Calculated properties

crystal & symmetry & theory & ΔE_f [eV per atom] & expt. \\
\hline
C13H10F3NO2 & No. 2 & r²SCAN+rVV10 & -0.4 & - \\
Sr2YbOsO6 & No. 14 & DFT (r2SCAN) & -2.7 & - \\
Ti3TaZn2 & Pmmm & DFT (r2SCAN) & -0.1 & - \\
PbHg2S2I2 & No. 127 & r²SCAN+rVV10 & -0.5 & - \\
RhSnS3 & No. 11 & r²SCAN+rVV10 & -0.5 & - \\
EuGaAl3 & No. 107 & DFT (r2SCAN) & -0.4 & - \\
SrPdCuGa2 & No. 119 & DFT (r2SCAN) & -0.5 & - \\
Zr3AuC & No. 63 & DFT (r2SCAN) & -0.8 & - \\
MnIr3 & No. 12 & DFT (r2SCAN) & -0.2 & - \\
Ba3SrFe2O9 & No. 164 & r²SCAN+U & -2.2 & - \\
Ba3Rh2Ga4 & No. 12 & DFT (r2SCAN) & -0.5 & - \\
NaCaAlH6 & F-43m & DFT (r2SCAN) & -0.3 & - \\
Li3LaP2 & No. 164 & DFT (r2SCAN) & -1.2 & - \\
C11H19NO5 & No. 4 & r²SCAN+rVV10 & -0.4 & - \\
CsPbNpO6 & No. 74 & DFT (r2SCAN) & -2.0 & - \\
CsSrRhF6 & No. 74 & DFT (r2SCAN) & -2.9 & - \\
ZnAl4 & I4/m & DFT (r2SCAN) & 0.0 & - \\
HfTi2Ni3PdAs4 & Pm & DFT (r2SCAN) & -0.8 & - \\
LaNi2 & C2/m & DFT (r2SCAN) & -0.2 & LaNi2 (phase not stated): formation enthalpy -59.9 kJ/mol \\
TbH2Br & No. 166 & r²SCAN+rVV10 & -1.3 & - \\
Rb2CaPu3O12 & No. 2 & r²SCAN+U & -2.5 & - \\
SrTeS3 & No. 19 & r²SCAN+rVV10 & -1.0 & - \\
LaPt2Zn & No. 59 & DFT (r2SCAN) & -1.0 & - \\
Cs2Pb2TeS2 & No. 12 & r²SCAN+rVV10 & -0.8 & - \\